First-principles data

According to r2SCAN+rVV10//rev-vdW-DF2, the surface reaction CH$_{3}$N(CH$_{3}$)CH$_{2}$CN(CH$_{3}$)CH$_{3}$_ads → CH$_{3}$N(CH$_{2}$)CH$_{2}$CN(CH$_{3}$)CH$_{3}$_ads + H_ads on single-crystal Ni(111) (remark: the same calculation in rev-vdW-DF2 missed its lab check) has an activation barrier from the adsorbed reactant of 0.81 eV.
According to LAK on r2SCAN geometries, an O atom (bonded to 2 Ga and 2 Zn; 3.01 Å from the defect) at an O vacancy (charge 0; the missing O was bonded to 1 In and 2 Ga; nearest metals Ga at 1.5 Å, Ga at 1.7 Å, In at 2.4 Å, In at 3.2 Å and Ga at 3.6 Å) in amorphous InGaZnO4 (cooled at 3 K/ps) (remark: such values missed their lab check; a learned potential made the glass) has a quadrupole coupling C_Q of ¹⁷O of -2.46 MHz.
According to DD-PBE0 on HSE06 geometries, the F$_{\mathrm{i}}$-O$_{\mathrm{i}}$ complex in Si (charge 0, spin 1/2, about Cs symmetry, nucleus: F with 1 Si at 1.63 Å, part of the defect, 2.4 Å from the atom with the most spin) (remark: this charge is never the stable one) has an isotropic ¹⁹F hyperfine coupling a of 218 MHz, an axial ¹⁹F hyperfine coupling b (A∥ = a + 2b) of 29.3 MHz and a net spin on the atom (in its Voronoi cell) of 0.029 electrons.
According to ωB97M-V//ωB97X-D3(BJ), gaseous IrOF4 (name: tetrafluorooxoiridium) (remark: spin-contaminated) has a change in the anion's energy on relaxing from the neutral's geometry of -0.84 eV.
At the PBEsol on HSE06 geometries level, a Si dangling bond (backed by three Si, a model of the Pb1 centre) (charge 0; spin moment 1 μB; 1.1 Å into the Si from the interface; nearest its centre are Si at 0.0 Å, Si at 2.3 Å and Si at 2.3 Å) in a stack of Si4O5N2 on Si(001) (remark: atoms' shifts narrowly missed their lab check; one small model of the interface) shows an initial-state Si 2p binding-energy shift caused by the defect (one atom 3.5 Å from the defect's centre) of 0.02 eV, an initial-state Si 2p binding-energy shift caused by the defect (one atom 3.6 Å from the defect's centre) of 0.04 eV, an initial-state O 1s binding-energy shift caused by the defect (one atom 3.6 Å from the defect's centre) of 0.01 eV, an initial-state Si 2p binding-energy shift caused by the defect (mean over 2 atoms 3.8 Å from the defect's centre) of 0.01 eV, an initial-state N 1s binding-energy shift caused by the defect (one atom 3.8 Å from the defect's centre) of 0.01 eV and an initial-state Si 2p binding-energy shift caused by the defect (one atom 3.9 Å from the defect's centre) of -0.01 eV.
At the optB88-vdW//r2SCAN+rVV10 level, the reaction NH2* + MeSO3H → O3SMe* + NH3 (MeSO3H = methanesulfonic acid) on amorphous Si3N4 with 4.3 NH2 and 4.3 NH per nm² (1.16 nm² cell) (remark: not checked against measurements; its edge-sharing tetrahedra may be unusually reactive; one patch of a glass that a learned potential made; the slab has a lower form) shows a reaction energy (from the separated reactants to the adsorbed products) of -1.44 eV, a reaction energy (from the separated reactants to the separated products) of -1.06 eV and a desorption energy of the gaseous product of 0.38 eV.
According to r2SCAN+rVV10, a free-standing (100) film of 5 cation layers cut from body-centred tetragonal (P42/mnm) AlN (indexed on a 5.3 × 5.3 × 3.1 Å cell, bare) (remark: not checked against measurements) has a surface stress along the cell's 3.10 Å edge (positive if tensile) of -2.58 N/m, a surface stress perpendicular to the cell's 3.10 Å edge (positive if tensile) of -2.95 N/m and a magnitude of the shear surface stress along the cell's 3.10 Å edge of 0.00 N/m.
At the RPBE on rescaled r2SCAN geometries level, a free-standing 4.04 nm thick (111) film of NiSi$_{2}$ in Fm$\bar{3}$m (39 atomic layers, both faces Si-terminated and cut 0.78 Å above the next Ni layer, 300 K, current along [10-1]) (remark: not checked against measurements) shows a ballistic conductance per width of 26.8 G₀/nm, a ballistic conductance per cross-sectional area of 0.505 ×10¹⁵ S/m², a ratio to the bulk's ballistic conductance per area of 0.849 and a ratio to the bulk's conductivity (at the same constant relaxation time) of 0.671.
At the r2SCAN+rVV10 level, the reaction B-O + HCl → B-Cl + H-O of one molecule with one B-O bond in B/P co-doped amorphous silica (3 B and 2 P per 14 Si, Si$_{28}$B$_{6}$P$_{4}$O$_{75}$ supercell) (at one 1.35 Å bond picked as typical, with the attacked B bonded to 3 O, and the leaving O to 1 B and 1 Si at an angle of 142° to the bond) (remark: barely checked against measurements; the glass is a bond-switching model; probably about 0.2 eV too low, to judge by coupled cluster on molecules; the highest of 2 saddles) shows a transition-state energy (relative to the free gas and the empty glass) of 1.38 eV and an activation barrier (from the molecule's lowest state beside the bond) of 1.57 eV.
At the r2SCAN + Boltzmann transport with a constant mean free path level, Nb3In in Pm-3n (r2SCAN structure) (remark: this method missed its lab check; the lattice has imaginary phonons at 295 K in one or more functionals; the mean Hall coefficient's sign depends on the scattering that is assumed; the bands' parts of the mean Hall coefficient nearly cancel, so unequal scattering could change even its sign) shows an ordinary weak-field Hall coefficient at 295 K (negative if electron-like) of -0.558 ×10⁻¹⁰ m³/C.
According to r2SCAN+rVV10, a single Ru adatom on W(110) with In in a quarter of its top layer (remark: the added element's arrangement is assumed) has a distance to the nearest W atom (at the easiest hop's saddle) of 2.21 Å, a height above the clean surface's outermost atom (at the easiest hop's saddle) of 1.33 Å, a Bader charge (at the easiest hop's saddle) of -0.38 e and a magnitude of its Hirshfeld spin moment (at the easiest hop's saddle) of 0.84 μB.
According to r2SCAN + T-matrix and Boltzmann transport, P$_{\mathrm{Mg}}$ in MgO (charge +1, no free-carrier scattering, 1e20 defects/cm³, 300 K, relaxation-time approximation) (remark: this method missed its lab check on dopants that give free carriers; the defect's scattering is probably a little low) has a phonon frequency (below which 50% of the heat is carried) of 5.2 THz and a phonon mean free path (below which 50% of the heat is carried) of 31 nm.
According to HSE06 (partly with r2SCAN force constants) + T-matrix and Boltzmann transport, Cu$_{\mathrm{Ga}}$ in AsGa (charge -2, no free-carrier scattering, 1e20 defects/cm³) (remark: the same calculation in r2SCAN missed its lab check on dopants that give free carriers; the defect's scattering is probably a little low; the change in the bonds probably reaches beyond the atoms calculated) has a lattice thermal conductivity at 300 K (with only the defect's force-constant change) of 35.0 W/(m K).
According to r²SCAN, 3C-SiC:N (F-43m, [N] = 3.0×10²¹ cm⁻³, 6.25% of C sites) (periodic array of neutral dopants, at the undoped r2SCAN lattice) (remark: the same calculation in HSE06 missed its lab check) has a change from spin-orbit coupling in the optical effective mass (undoped host with as many electrons in rigid bands) of 0.0 %.
According to HISS, a regular In–O bond near the a-SiO$_{2}$/a-InGaZnO$_{4}$ interface (model 2) (0.2 Å into the amorphous SiO2 from interface 2, total charge 0, reaction: In-O + H2 → In-H + H-O) (remark: one path at one site in one model; may include a change elsewhere in the stack; not checked against measurements) has an energy of the initial state relative to the neutral site alone and H2 in the gas of 0.02 eV, an energy of the transition state relative to the neutral site alone and H2 in the gas of 1.41 eV and an energy of the final state relative to the neutral site alone and H2 in the gas of 1.07 eV.
According to transition-state theory on r2SCAN+rVV10, isopropoxodimethylaluminium adsorbed on a full inhibitor layer of (dimethylamino)trimethylsilane (bound by SiMe3(NMe2) + H* → SiC3H9* + C2H7N; 2.8 per nm²), less one molecule per cell, on amorphous SiO$_{2}$ surface with an OH density of 4.1 nm⁻² (1.45 nm² cell) (remark: not checked against measurements; one patch of a glass that a learned potential made; the slab has a lower form; with estimated vibrations) has a Arrhenius activation energy of molecular desorption (250 °C) of 1.09 eV, a log10 of the prefactor of molecular desorption in s⁻¹ (250 °C) of 20.0, a log10 of the rate constant of molecular desorption in s⁻¹ (150 °C) of 7.0, a log10 of the rate constant of molecular desorption in s⁻¹ (250 °C) of 9.5 and a log10 of the rate constant of molecular desorption in s⁻¹ (350 °C) of 11.2.
At the r²SCAN level, an O atom (neighbours Ga at 1.90 Å (which has 5 O), In at 2.16 Å (5 O), In at 2.17 Å (6 O); 3.92 Å from the defect) at an O vacancy (charge 0; the missing O was bonded to 1 In and 2 Ga; nearest metals Ga at 1.4 Å, Ga at 1.7 Å, In at 2.3 Å, Ga at 3.5 Å and Zn at 3.6 Å) in amorphous In-Ga-Zn oxide (In:Ga:Zn = 2:3:1) (remark: not checked against measurements; a learned potential made the glass; with the core hole its sign may differ) shows an initial-state O 1s binding-energy shift (relative to its element's mean in the defect-free film) of -0.23 eV and an initial-state O 1s binding-energy shift (relative to the same atom without the defect) of -0.61 eV.
According to transition-state theory on optB88-vdW//r2SCAN+rVV10, MoCl5 adsorbed on a full inhibitor layer of pentanenitrile (bound by BuCN → C5H8N* + ½ H2; 2.6 per nm²), less one molecule per cell, on Mo (110), bare (1.54 nm² cell) (remark: not checked against measurements; with estimated vibrations) has a Arrhenius activation energy of molecular desorption (400 °C) of 5.32 eV, a log10 of the rate constant of molecular desorption in s⁻¹ (250 °C) of -33.3, a log10 of the rate constant of molecular desorption in s⁻¹ (400 °C) of -21.8 and a log10 of the rate constant of molecular desorption in s⁻¹ (550 °C) of -14.5.
According to RPBE//rev-vdW-DF2, the reaction CH3C(C)C(C)CH2* → CH2C(C)C(C)CH2* + H* on Ru(0001) precovered with 3.9 O per nm² (1.02 nm² cell) (remark: the layer rearranges into a higher form than its reference, and a lower one may exist) has an activation barrier from the adsorbed reactant of 1.23 eV, a reverse activation barrier from the separately adsorbed products of 0.68 eV and an energy of the transition state less that on the clean surface, both relative to the gas of 1.09 eV.
According to ωB97X-D3(BJ), gaseous InH2Br⁻ (doublet, anion of: bromodihydridoindium) has a zero-point energy of 0.302 eV.
According to r2SCAN+rVV10, Ce-substituted Pca2₁ HfO$_{2}$, 6.25% of cation sites (clamped to the polar phase's (001) plane at +2% biaxial strain, in its own lowest orientation, one quasi-random Hf30Ce2O64 cell) has a volume per cation site of 34.37 Å³ and a mean in-plane stress (positive if tensile) of 6.3 GPa.
At the transition-state theory with Eckart tunneling on r2SCAN-D4//ωB97X-D3(BJ) level, the gas-phase abstraction NbI5 + CH3 → NbI4 + CH3I (remark: not checked against measurements; overstated, as the saddle lies below the reactants) shows a log10 of the rate constant in cm³ molecule⁻¹ s⁻¹ (100 °C, high-pressure limit) of -11.3, a log10 of the rate constant in cm³ molecule⁻¹ s⁻¹ (200 °C, high-pressure limit) of -11.4, a log10 of the rate constant in cm³ molecule⁻¹ s⁻¹ (300 °C, high-pressure limit) of -11.5 and a log10 of the rate constant in cm³ molecule⁻¹ s⁻¹ (400 °C, high-pressure limit) of -11.5.
According to HSE06 ΔSCF on r2SCAN geometries, Ga$_{\mathrm{i}}$ in beta-Ga$_{2}$O$_{3}$ in C2/m (charge +3, on the Ga site with 6 O at 1.94 to 2.08 Å, atom: O with 4 Ga at 1.87 to 2.18 Å, 1.9 Å from the defect) (remark: such values missed their lab check) has a core-level O 1s binding-energy shift (relative to the same site in the perfect crystal) of 1.38 eV and a core-level O 1s binding-energy shift (relative to the mean over O's sites in the perfect crystal) of 1.48 eV.
At the ωB97M-V//ωB97X-D3(BJ) level, the gas-phase dissociation CuH(vtms)⁺ (rearranged) → Cu(vtms) + H⁺ (vtms: vinyltrimethylsilane) (remark: not checked against measurements) shows a dissociation energy at 0 K of 9.53 eV.
At the ωB97M-V/SMD//B3LYP-D4 level, the third transition state in the aqueous oxidation of the Si-Si bond of Si(SiH3)3-SiH3 (a cluster model of silicon) by HO2⁻ (3 further explicit waters, etchant at 1 mol/L, multistep oxidation; at this point: Si-O forms, O-O breaks and H transfer) shows a Si-Si Wiberg bond order (bond to the leaving group) of 0.16, an intrinsic atomic orbital charge on the central Si of -0.44 e, an intrinsic atomic orbital charge on the leaving Si of 0.94 e and a Si-O Wiberg bond order (forming bond) of 0.04.
At the scalar-relativistic r2SCAN level, a single gas-phase pair of neutral Ti and Hg atoms (lowest electronic state found) shows an energy of the next electron configuration found above the lowest (0.45 Å apart) of 0.52 eV, an energy of the next electron configuration found above the lowest (0.5 Å apart) of 0.68 eV, an energy of the next electron configuration found above the lowest (0.6 Å apart) of 0.55 eV, an energy of the next electron configuration found above the lowest (0.8 Å apart) of 1 eV, an energy of the next electron configuration found above the lowest (0.9 Å apart) of 0.95 eV and an energy of the next electron configuration found above the lowest (1 Å apart) of 0.95 eV.
At the transition-state theory on PBEsol with r2SCAN+rVV10's prefactor level, an Cu monomer at an A step, the kind with square microfacets, on Cu(111) (remark: the same calculation in r2SCAN+rVV10 missed its lab check on barriers) shows a rate per path of descending the step by a hop (25 °C) of 55 s⁻¹, a rate per path of descending the step by a hop (100 °C) of 7400 s⁻¹, a rate per path of descending the step by a hop (250 °C) of 2e+06 s⁻¹ and a rate per path of descending the step by a hop (400 °C) of 4.4e+07 s⁻¹.
According to harmonic transition-state theory on r2SCAN+rVV10//rev-vdW-DF2, Ti(C$_{6}$H$_{6}$)$_{2}$* → Ti(C$_{6}$H$_{6}$)* + C$_{6}$H$_{6}$* on Al-terminated Al$_{3}$Ti(110) (remark: the same calculation in rev-vdW-DF2 missed its lab check on barriers; DFT didn't follow the whole path) has a log10 of the forward rate constant in s⁻¹ (200 °C) of 6.4, a log10 of the forward rate constant in s⁻¹ (300 °C) of 7.6, a log10 of the forward rate constant in s⁻¹ (400 °C) of 8.5, a log10 of the backward rate constant in s⁻¹ (300 °C, per site at unit coverages) of -4.7 and a log10 of the reaction probability per collision from the gas (300 °C) of -2.9.
According to r2SCAN+rVV10, one NH3 molecule in a-SiC:H (42 at.% H, Si$_{40}$C$_{44}$H$_{60}$) (at one cell's lowest site, centred 2.42 Å from the nearest atom of the undisturbed glass, closest contact H to H 1.77 Å, at rest) (remark: the glass is a bond-switching model) has a harmonic wavenumber of the guest with the glass held still (highest mode) of 3550 cm-1, a harmonic wavenumber of the guest with the glass held still (2nd highest mode) of 3530 cm-1, a harmonic wavenumber of the guest with the glass held still (3rd highest mode) of 3420 cm-1, a harmonic wavenumber of the guest with the glass held still (4th highest mode) of 1630 cm-1, a harmonic wavenumber of the guest with the glass held still (5th highest mode) of 1630 cm-1 and a harmonic wavenumber of the guest with the glass held still (6th highest mode) of 1050 cm-1.
At the ωB97M-V//ωB97X-D3(BJ) level, gaseous PMe(SMe) (name: (methanethiolato)(methyl)phosphorus) (remark: not checked against measurements) shows an adiabatic ionization energy of 7.02 eV.
At the scalar-relativistic r2SCAN level, an isolated pair of neutral Si and W atoms (lowest electronic state found) shows an energy of the next electron configuration found above the lowest (0.45 Å apart) of 0.10 eV, an energy of the next electron configuration found above the lowest (1 Å apart) of 0.13 eV, an energy of the next electron configuration found above the lowest (1.1 Å apart) of 0.95 eV, an energy of the next electron configuration found above the lowest (1.2 Å apart) of 0.02 eV, an energy of the next electron configuration found above the lowest (1.3 Å apart) of 0.31 eV and an energy of the next electron configuration found above the lowest (1.5 Å apart) of 0.47 eV.
At the rev-vdW-DF2//r2SCAN+rVV10 level, the reaction HfCl4 → HfCl3* + Cl* at a full inhibitor layer of butanethiol (bound by BuSH + OH* → C4H9S* + H2O; 3.3 per nm²), less one molecule per cell, on amorphous HfO2 with 6.7 OH per nm² (1.19 nm² cell) (remark: not checked against measurements; one patch of a glass that a learned potential made) shows a transition-state energy (relative to the separated reactants) of -0.68 eV, an activation barrier (from the adsorbed state) of 0.83 eV, a shift of the transition-state energy by the inhibitor (inhibited less uninhibited surface, each at its best site) of 1.09 eV and a reaction energy (from the separated reactants to the adsorbed products) of -0.93 eV.